wadsleyite (magnesium orthosilicate) (Imma), Tb replacing Mg (Tb(Mg)), 4e (0, 0.25, 0.03), under optimal growth conditions for forming this defect
functional: r2SCAN with HSE06 band edges
remark: further charges may be stable
E_form (EF at midgap): 1.09 eV